Simulation summary

Co(CH3CH(CH3)NCHCHNC(CH3)CH3)* → Co* + CH3CH(CH3)NCHCHNC(CH3)CH3* on CoAl(110) (mixed Al/Co termination) by rev-vdW-DF2 (remark: the saddle has no imaginary mode on a rigid slab; the program warned about an electronic state) => Co-N distance in the transition state (breaking bond) 2.67 Å, net Bader charge on the adsorbate in the transition state -1.71 e, zero-point correction to the forward barrier -0.05 eV
Co(CO)(NO)* → Co(CO)* + NO* on Co/Si-terminated CoSi2(110) by rev-vdW-DF2 => Co-N distance in the transition state (breaking bond) 2.64 Å, magnitude of the transition state's imaginary frequency (rigid slab) 146 cm-1, net Bader charge on the adsorbate in the transition state -1.67 e, zero-point correction to the forward barrier -0.01 eV
on Co(0001), the step Co(CH3CH(CH2)NC(CH3)NCH(CH3)CH3)(a) → Co(a) + CH3CH(CH2)NC(CH3)NCH(CH3)CH3(a) by rev-vdW-DF2 => Co-N distance in the transition state (breaking bond) 2.79 Å, magnitude of the transition state's imaginary frequency (rigid slab) 47 cm-1, net Bader charge on the adsorbate in the transition state -0.85 e, zero-point correction to the forward barrier -0.07 eV
reaction Co(Me-amd)2* + H* → Co(Me-amd)* + HMe-amd* on Co/Si-terminated CoSi(100), HMe-amd: N,N'-dimethylacetamidine, Me-amd: N,N'-dimethylacetamidinate by rev-vdW-DF2 (remark: the barrier may be too low, as DFT didn't follow the whole path; the barrier may be far too high, as the path may not begin at the reactant's lowest pose) => Co-N distance in the transition state (breaking bond) 2.59 Å, N-H distance in the transition state (forming bond) 1.28 Å, magnitude of the transition state's imaginary frequency (rigid slab) 737 cm-1, net Bader charge on the adsorbate in the transition state -0.88 e, zero-point correction to the forward barrier -0.01 eV